Computed values

compound; space group; case; method; remark; result
4H-silicon carbide; P6₃mc, no. 186; Ag-on-C substitution, 4H structure, h site of the C sublattice, defect charge +3, 1 × 10^20 defects per cm³, scattering by free carriers omitted; PBEsol (partly with r2SCAN force constants) + T-matrix and Boltzmann transport; "the same calculation in r2SCAN missed its lab check on dopants that give free carriers; the defect's scattering is probably a little low; from a small supercell, whose images affect the defect strongly"; "mean phonon-defect scattering rate from the force-constant change alone (2 THz) 2.1 ns⁻¹; mean phonon-defect scattering rate from the force-constant change alone (3 THz) 340 ns⁻¹; mean phonon-defect scattering rate from the force-constant change alone (4 THz) 48 ns⁻¹; mean phonon-defect scattering rate from the force-constant change alone (6 THz) 35 ns⁻¹; mean phonon-defect scattering rate from the force-constant change alone (8 THz) 110 ns⁻¹; mean phonon-defect scattering rate from the force-constant change alone (12 THz) 120 ns⁻¹"
cubic carbon; Fd3̄m, no. 227; substitutional Zr impurity, uncharged defects, concentration 1×10^20 cm^-3; PBEsol (partly with r2SCAN force constants) + T-matrix and Boltzmann transport; "the same calculation in r2SCAN missed its lab check; from a small supercell, whose images affect the defect strongly"; "mean phonon-defect scattering rate from the force-constant change alone (4 THz) 0.51 ns⁻¹; mean phonon-defect scattering rate from the force-constant change alone (6 THz) 2.8 ns⁻¹; mean phonon-defect scattering rate from the force-constant change alone (8 THz) 10 ns⁻¹; mean phonon-defect scattering rate from the force-constant change alone (12 THz) 140 ns⁻¹; mean phonon-defect scattering rate from the force-constant change alone (16 THz) 190 ns⁻¹; mean phonon-defect scattering rate from the force-constant change alone (24 THz) 130 ns⁻¹"
wurtzite AlN; P63mc; Cd on Al's site, charge -1, no free-carrier scattering, 1e20 defects/cm³; r2SCAN + T-matrix and Boltzmann transport; "this method missed its lab check on dopants that give free carriers; the defect's scattering is probably a little low"; "mean phonon-defect scattering rate from the force-constant change alone (2 THz) 0.20 ns⁻¹; mean phonon-defect scattering rate from the force-constant change alone (3 THz) 1.2 ns⁻¹; mean phonon-defect scattering rate from the force-constant change alone (4 THz) 5.7 ns⁻¹; mean phonon-defect scattering rate from the force-constant change alone (6 THz) 160 ns⁻¹; mean phonon-defect scattering rate from the force-constant change alone (8 THz) 85 ns⁻¹; mean phonon-defect scattering rate from the force-constant change alone (12 THz) 63 ns⁻¹"
rhombohedral indium gallium zinc oxide; R3m, no. 160; B-on-Ga substitution, ordered approximant, charge state q = +2, with B off-centering, 1 x 10^20 defects per cm³, electron–phonon scattering not included; r2SCAN + T-matrix and Boltzmann transport; "this method missed its lab check on dopants that give free carriers; the defect's scattering is probably a little low; the real, disordered material conducts heat much less well"; "mean phonon-defect scattering rate from the force-constant change alone (0.5 THz) 0.095 ns⁻¹; mean phonon-defect scattering rate from the force-constant change alone (1 THz) 1.5 ns⁻¹; mean phonon-defect scattering rate from the force-constant change alone (1.5 THz) 9.6 ns⁻¹; mean phonon-defect scattering rate from the force-constant change alone (2 THz) 45 ns⁻¹; mean phonon-defect scattering rate from the force-constant change alone (3 THz) 94 ns⁻¹; mean phonon-defect scattering rate from the force-constant change alone (4 THz) 100 ns⁻¹"